Calculated properties

r2SCAN gives Fe₅Ir₇ [Cmmm, #65] a minimum iron–iridium bond distance d_min of 2.56 Å and a nearest-neighbour Fe–Fe distance of 2.64 Å. r²SCAN+rVV10 gives Rb₂GeBr₄ [I4/mmm, #139] a CBM effective mass of 0.24 m₀. r²SCAN+rVV10 predicts that Cs₂TiSe₄ [C2/m, #12] has an E_hull of 39 meV atom⁻¹, a cohesive energy of 3.74 eV per atom and a mass per unit volume of 4.14 g/cm3. HSE06 gives RbK₂BiBr₆ [R3, #146] a calculated energy gap of 4.6 eV. r²SCAN+rVV10 shifted to the HSE06 gap predicts that C6H8AgN3O2 [P21] has a direct-transition absorption onset at α = 1 × 10⁴ cm⁻¹ of 5.34 eV, a calculated E_onset − E_g of 0.06 eV, a direct-transition absorption onset at α = 10 × 10⁴ cm⁻¹ of 5.62 eV, a direct contribution to the absorption coefficient at 589 nm of 0.00 per μm and an ideal solar cell efficiency η (thickness L = 0.5 μm, direct absorption) of 0.0 %. r²SCAN+rVV10 predicts that Ba₂AgBi [Fm3̄m, #225] has a heat of formation of -0.8 eV per atom. r2SCAN predicts that La4CoGe2 [P21/m] has an average Bader volume of La of 26.0 Å³, an average Bader volume of Co of 19.5 Å³ and an average Bader volume of Ge of 33.9 Å³. r2SCAN predicts that Fr3YF7 [Cm] has an energy offset to the valence-band maximum of the other spin channel of 0.02 eV. r²SCAN+rVV10 gives CdI2-type RhTe₂ a density of states at the Fermi level of 0.53 per eV per atom. r2SCAN gives Ni4ZnB [Immm] a Ni 3d projected DOS at the Fermi level (states/eV per Ni atom) of 0.54, a Zn 3d projected DOS at the Fermi level (states/eV per Zn atom) of 0.015 and a B 2p projected DOS at the Fermi level (states/eV per B atom) of 0.23. r2SCAN gives V₂Pd₃Au₂ [P1̄, #2] an average partial charge on vanadium by Bader partitioning of 0.92 e, an average partial charge on palladium by Bader partitioning of -0.40 e and an average partial charge on gold by Bader partitioning of -0.31 e. r2SCAN gives Sr₃Zn₂In₄ [C2/m, #12] a L* of 79, a CIELAB a* of 1, a CIE b* of 4 and a C* value in CIELAB color space of 4. r2SCAN predicts that Ba3Y2WO9 [P-3m1] has an average Bader volume of Ba of 23.7 Å³, an average Bader volume of Y of 11.9 Å³, an average Bader volume of W of 8.5 Å³ and an average Bader volume of O of 14.4 Å³. r2SCAN gives YTa3O9 [Pnma] a cohesive energy per atom with spin-orbit coupling (SOC) of 7.31 eV per atom. r2SCAN predicts that Tl₃Rh₂NpSe₆ [C2/m, #12] has a magnitude of the Np spin magnetic moment with spin-orbit coupling of 2.92 Bohr magnetons. r2SCAN predicts that CrPd₂Ag [P4/mmm, #123] has a density of states at the Fermi level of 0.60 per eV per atom.